Simulation summary

With DFT-PBEsol, we obtain for ScCsS2 in R3m a lowest zone-center optical phonon frequency (negative if imaginary) of 71.65 cm^-1.
With PET-OMat-S (machine-learned potential), we obtain for CuFe2Zr3 in P4/mmm a lowest zone-center optical phonon frequency (negative if imaginary) of 58.82 cm^-1.
With DFT-PBEsol, we obtain for InTi4GeC2 in P-6m2 a lowest zone-center optical phonon frequency (negative if imaginary) of 77.22 cm^-1.
Calculations on Al6Pd5 in C2/m with PET-MAD-S 1.6 (machine-learned potential) yield a lowest zone-center optical phonon frequency (negative if imaginary) of 98.45 cm^-1.
Calculations on VMn2As in Fm-3m with DFT-r2SCAN yield a lowest zone-center optical phonon frequency (negative if imaginary) of 203.0 cm^-1.
With DFT-PBEsol, we obtain for In2Rh in Fm-3m a lowest zone-center optical phonon frequency (negative if imaginary) of 144.7 cm^-1.
Calculations on Ir3Ti4 in P-1 with DFT-PBEsol yield a lowest zone-center optical phonon frequency (negative if imaginary) of 74.07 cm^-1.
With SevenNet-l3i5 (machine-learned potential), we obtain for ordered Hg0.4Zn0.6Te in Cm a lowest zone-center optical phonon frequency (negative if imaginary) of 22.91 cm^-1.